Within HSE06 on r²SCAN+rVV10 geometries, a free-standing HfO₂ slab (parent phase: polar orthorhombic Pca21, orientation: (101), cation layers: 6) (P ∥ c, 3 H₂O(ads) per face and 1 H⁺ transferred (+ face → − face) per 36 Å² cell) (remark: not checked against measurements; sensitive to the arrangement of H; the k-mesh can miss a band edge) is found to have an ionization energy (IE) of the surface toward which the polarization points of 6.17 eV, an ionization energy of the negative polar surface of 6.30 eV, an electron affinity of the positive polar surface of 0.94 eV, an electron affinity (negative polarization face) of 1.06 eV and a calculated electronic band gap (counting any surface states) of 5.2 eV. Within r²SCAN+rVV10, a vacuum-separated Hf₀.₅Zr₀.₅O₂ (1̄01) slab containing 6 cation layers and constructed from the monoclinic structure (space group P21/c) (Hf and Zr alternating from plane to plane, clean and uncapped) (remark: the same calculation in HSE06 missed its lab check; the k-mesh can miss a band edge) is found to have an ionization energy from the bulk VBM averaged over both surfaces of 6.79 eV.